Simulation summary

Formula, Symmetry, System, Theory, Remark, Result
amorphous Al2O3 with 7.2 OH per nm², -, "reaction [C2H5O]* + Mo(CO)6 → [C2H5O]Mo(CO)5* + CO at a full inhibitor layer of ethanol (bound by EtOH + OH* → C2H5O* + H2O; 5.4 per nm²), 1.11 nm² cell, gas at 10 Pa", transition-state theory on rev-vdW-DF2//r2SCAN+rVV10, not checked against measurements; one patch of a glass that a learned potential made; the slab has a lower form; with estimated vibrations, Arrhenius activation energy of the reaction from the adsorbed state (250 °C) 1.91 eV; log10 of the rate constant of the reaction from the adsorbed state in s⁻¹ (250 °C) -6.1; log10 of the reverse rate constant in s⁻¹ (250 °C) 12.3; log10 of the reaction probability per collision (250 °C) -19.0
zinc-blende GaP, -, "hafnium-on-gallium substitution, charge +1, no free-carrier scattering, 1e20 defects/cm³", HSE06 (partly with r2SCAN force constants) + T-matrix and Boltzmann transport, "the same calculation in r2SCAN missed its lab check on dopants that give free carriers; the defect's scattering is probably a little low; from a small supercell, whose images affect the defect strongly", lattice thermal conductivity at 300 K (free paths limited by boundaries to 20 nm) 5.90 W/(m K); lattice thermal conductivity at 300 K (free paths limited by boundaries to 100 nm) 11.3 W/(m K); lattice thermal conductivity at 300 K (free paths limited by boundaries to 1000 nm) 18.7 W/(m K)
amorphous In-Ga-Zn-O (In:Ga:Zn = 2:2:1), -, "O atom (bonded to 4 In; 2.63 Å from the defect) at interstitial H (charge +1; as a hydroxyl; nearest metals In at 2.5 Å, In at 2.7 Å, In at 2.7 Å, In at 2.7 Å and Zn at 2.7 Å)", HSE06 on r2SCAN geometries, such values missed their lab check; a learned potential made the glass; includes a lasting rearrangement of the glass, quadrupole coupling C_Q of ¹⁷O 2.13 MHz
a-C:H with 36 at.% H (modeled as C96H54), -, "one triplet O2 molecule, at one cell's bottleneck, in a ring of 23 C atoms, centred 1.54 Å from the nearest atom of the undisturbed glass, closest contact O to H 2.02 Å, at the transition state", r2SCAN+rVV10, "the glass is a bond-switching model; the search can miss sites where the gas takes an electron or reacts; the top is approximate, as no saddle converged", harmonic wavenumber of the guest with the glass held still (highest mode) 1410 cm-1; harmonic wavenumber of the guest with the glass held still (2nd highest mode) 320 cm-1; harmonic wavenumber of the guest with the glass held still (3rd highest mode) 260 cm-1; harmonic wavenumber of the guest with the glass held still (4th highest mode) 200 cm-1; harmonic wavenumber of the guest with the glass held still (5th highest mode) 160 cm-1
GaInZnO4, #160, "nitrogen-on-oxygen substitution, ordered model, (3 Ga + 1 Zn)-coordinated O site, charge -1, no free-carrier scattering, averaged over directions", PBEsol (partly with r2SCAN force constants) + T-matrix and Boltzmann transport, "the same calculation in r2SCAN missed its lab check on dopants that give free carriers; the defect's scattering is probably a little low; the real, disordered material conducts heat much less well", lattice thermal conductivity at 300 K (1e17 defects/cm³) 23.2 W/(m K); lattice thermal conductivity at 300 K (1e18 defects/cm³) 23.2 W/(m K); lattice thermal conductivity at 300 K (1e19 defects/cm³) 23.1 W/(m K); lattice thermal conductivity at 300 K (1e20 defects/cm³) 22.4 W/(m K); lattice thermal conductivity at 300 K (1e21 defects/cm³) 18.4 W/(m K)
the reaction CH3C(O)N* + O* → CH2C(O)N* + OH* on Cu(111), -, -, harmonic transition-state theory on optB88-vdW//rev-vdW-DF2, the same calculation in rev-vdW-DF2 missed its lab check on barriers, "log10 of the forward rate constant in s⁻¹ (200 °C, per site at unit coverages) 1.3; log10 of the forward rate constant in s⁻¹ (300 °C, per site at unit coverages) 3.1; log10 of the forward rate constant in s⁻¹ (400 °C, per site at unit coverages) 4.5; log10 of the backward rate constant in s⁻¹ (300 °C, per site at unit coverages) 10.4"
4H-SiC, #186, "pair made of a vacant silicon site and a sulfur-on-silicon substitution, in the lowest form on its migration path", DFT (PBEsol), a rival form or path lies close; not checked against measurements, "lowest principal value of the elastic dipole (positive if it expands the crystal) (charge -2, Fermi level at the valence band top) -10.1 eV; middle principal value of the elastic dipole (positive if it expands the crystal) (charge -2, Fermi level at the valence band top) -3.0 eV; highest principal value of the elastic dipole (positive if it expands the crystal) (charge -2, Fermi level at the valence band top) 3.6 eV"
amorphous Ga-Zn-O with Ga:Zn = 2:1, -, "O atom (bonded to 2 Ga and 1 Zn at 1.83 to 1.99 Å) (the lower in coupling of 2 such), defect-free, quenched sample 1", LAK on r2SCAN geometries, "such values missed their lab check; a learned potential made the glass; the sign means little, as η is near 1", quadrupole coupling C_Q of ¹⁷O -4.60 MHz
the gas-phase protolysis CoCp2 + HI → CoCpI + CpH, -, -, ωB97M-V//ωB97X-D3(BJ), this method missed its lab check on activation energies, "transition-state enthalpy at 298 K (relative to the separated reactants, doublet path, step 1 of 2) 65.5 kJ/mol"
Mg in place of one Si atom in the top plane of the Si-terminated IrSi(011) surface, -, axes b < a < c, r2SCAN+rVV10 on rescaled rev-vdW-DF2 geometries, "the same calculation in rev-vdW-DF2 missed its lab check on pure metals; reference state: a whole plane shifted sideways, so it may depend on the slab's size", "segregation energy (from the like site 4.5 Å deep, negative if this site is favored) -1.41 eV"
neutral P atom interacting with a neutral Ba atom in vacuum, -, "lowest electronic state found, spin-unrestricted", scalar-relativistic r2SCAN, -, net number of unpaired spins (1.4 Å apart) 1; net number of unpaired spins (1.5 Å apart) 1; net number of unpaired spins (1.6 Å apart) 1; net number of unpaired spins (1.8 Å apart) 1; net number of unpaired spins (2 Å apart) 1; net number of unpaired spins (2.2 Å apart) 1
wurtzite Zn0.67Mg0.33O with S on 4.17% of the anion sites, -, "stress-free, one quasi-random Zn32Mg16O46S2 cell, single domain", hybrid DFT (HSE06), not checked against measurements, "piezoelectric constant e33 1.31 C/m²; piezoelectric constant e31 -0.57 C/m²; piezoelectric constant e15 -0.41 C/m²; piezoelectric constant e31,f of a clamped film -1.22 C/m²"
In2O3 (space group Ia-3) with 6.25% of the In atoms replaced by Al (1.9×10²¹ cm⁻³), -, "periodic array of neutral dopants, site beside 6 O, at the undoped r2SCAN lattice, site symmetry -3, no spin-orbit coupling", LAK on r2SCAN geometries, "not checked against measurements; another form is close in energy, and other methods may prefer it", shift on doping of the lowest level into which the valence band edge splits -0.254 eV; spectral weight of the lowest level into which the valence band edge splits 7 %; shift on doping of the second-lowest level into which the valence band edge splits -0.046 eV; spectral weight of the second-lowest level into which the valence band edge splits 10 %; shift on doping of the third-lowest level into which the valence band edge splits 0.084 eV; spectral weight of the third-lowest level into which the valence band edge splits 71 %
amorphous In-Zn-O with In:Zn = 5:1, -, "O atom (bonded to 3 In; 3.46 Å from the defect) at interstitial H (charge +1; as a hydroxyl; nearest metals In at 2.5 Å, In at 2.6 Å, In at 2.7 Å, In at 2.9 Å and In at 3.0 Å)", LAK on r2SCAN geometries, such values missed their lab check; a learned potential made the glass, quadrupole coupling C_Q of ¹⁷O 4.47 MHz
amorphous In-Zn-O with In:Zn = 2:1, -, "O atom (bonded to 3 In and 1 Zn; 2.73 Å from the defect) at an O vacancy holding one H (charge +1; as H on metal; the missing O was bonded to 3 In and 1 Zn; nearest metals Zn at 1.8 Å, In at 2.1 Å, In at 2.3 Å, In at 2.6 Å and In at 3.4 Å)", HSE06 on r2SCAN geometries, such values missed their lab check; a learned potential made the glass, quadrupole coupling C_Q of ¹⁷O -1.58 MHz
Mo((CH3)3CN)2(N(CH3)2) adsorbed on Mo(111), -, -, rev-vdW-DF2, -, shortest bond from adsorbate Mo to surface Mo 2.60 Å; shortest bond from adsorbate N to surface Mo 2.00 Å; longest C-C bond length within the adsorbate 1.54 Å; longest Mo-N bond length within the adsorbate 2.17 Å; longest C-N bond length within the adsorbate 1.50 Å
neutral Cl atom interacting with a neutral Ba atom in vacuum, -, "lowest electronic state found, head-on collision, by centre-of-mass energy", scalar-relativistic Hartree-Fock, not checked against measurements, distance of closest approach (at 1 eV) 2.028 Å; distance of closest approach (at 3 eV) 1.944 Å; distance of closest approach (at 10 eV) 1.752 Å; distance of closest approach (at 30 eV) 1.491 Å; distance of closest approach (at 100 eV) 1.167 Å; distance of closest approach (at 300 eV) 0.866 Å
gaseous IrI3⁺, -, "quartet, cation of: iridium triiodide", ωB97X-D3(BJ), a ground state's spin is unsure, harmonic wavenumber (mode 1 of 6 in ascending order) 32 cm-1; harmonic wavenumber (mode 2 of 6 in ascending order) 55 cm-1; harmonic wavenumber (mode 3 of 6 in ascending order) 56 cm-1; harmonic wavenumber (mode 4 of 6 in ascending order) 212 cm-1; harmonic wavenumber (mode 5 of 6 in ascending order) 270 cm-1; harmonic wavenumber (mode 6 of 6 in ascending order) 284 cm-1
"aqueous conversion of [Ga(HO2)3(H2O)2] (trigonal bipyramidal, singlet, ligand bound by 3 O, protonated at O ×3) to [Ga(HO2)2(H2O2)(OH)(H2O)] (trigonal bipyramidal, singlet, ligand bound by 2 O and 1 OH, protonated at O ×3 and coordinated O)", -, "balanced by liquid water; ligand, in any protonation state: peroxide", PBE0-D3(BJ)/SMD//B3LYP-D4 with no outer waters, not checked against measurements, standard Gibbs energy change at 25 °C 2.9 kJ/mol
TiAl, P4/mmm, "free-standing 0.23 nm thick (111) film, indices of the four-atom cell, 1 atomic layer, 300 K, current along [11-2]", RPBE on rescaled r2SCAN geometries, not checked against measurements, ballistic conductance per width (Fermi level shifted by -0.2 eV) 2.41 G₀/nm; ballistic conductance per width (Fermi level shifted by -0.1 eV) 1.91 G₀/nm; ballistic conductance per width (Fermi level shifted by +0.1 eV) 2.46 G₀/nm; ballistic conductance per width (Fermi level shifted by +0.2 eV) 2.79 G₀/nm
Σ75 (7-51)[11-2] symmetric tilt grain boundary in rock-salt MgO, -, -, hybrid DFT (HSE06), not checked against measurements, grain boundary energy 2.214 J/m²
H3O⁺-assisted hydrolysis of Ge(OH)3–OGe(OH)3 (a cluster mimicking GeO2) at the Ge–O bond in water, -, "3 further explicit waters, etchant at 1 mol/L, associative path", LC-ωPBE-D3(BJ)/SMD//B3LYP-D4, "this method missed its lab check; probably too high, as the hydronium must stay beside the bond", Gibbs energy of the product complex relative to the separated reactants (25 °C) 38.2 kJ/mol
Ru(0001) (clean surface), -, "reaction C6H13S* + H2O → HexSH + OH* at a full inhibitor layer of hexanethiol (bound by HexSH → C6H13S* + ½ H2; 5.7 per nm²), 1.57 nm² cell", RPBE//r2SCAN+rVV10, r2SCAN+rVV10 missed its lab check on layers' densities and losses; a higher saddle may lie on the way, activation barrier (from the adsorbed state) 1.36 eV; transition-state energy (relative to the separated reactants) 1.91 eV
A15 Nb3Te, -, r2SCAN structure, hybrid DFT (HSE06), -, product ρλ of resistivity and mean free path (constant mean free path) 13.2 ×10⁻¹⁶ Ω m²